r²SCAN on HSE06 geometries predicts that a substitutional Au atom in diamond-cubic germanium in No. 227 (at the measured lattice, charge 0, spin 1/2, about Cs symmetry, nucleus: Ge with 3 Ge at 2.41 to 2.47 Å and 1 Au at 2.48 Å, 3.89 Å from the atom with the most spin) (remark: sensitive to the k-mesh; rough, as it's sensitive to the k-mesh; the isotropic part lacks core polarization) has an isotropic ⁷³Ge hyperfine constant of 3.28 MHz and a ⁷³Ge anisotropic hf coupling A_aniso (A∥ = A_iso + 2A_aniso) of 0.59 MHz.
DD-PBE0 on HSE06 geometries predicts that a Pd atom occupying a Si lattice site in zinc-blende Si0.5Ge0.5 (an ordered alloy, charge +1, spin 1/2, about C3v symmetry, nucleus: Ge with 3 Si at 2.39 Å and 1 Pd at 2.43 Å, with the most spin) (remark: sensitive to the k-mesh; the isotropic part lacks core polarization) has an isotropic ⁷³Ge hyperfine constant of -40.3 MHz and a ⁷³Ge anisotropic hf coupling A_aniso (A∥ = A_iso + 2A_aniso) of -12.5 MHz.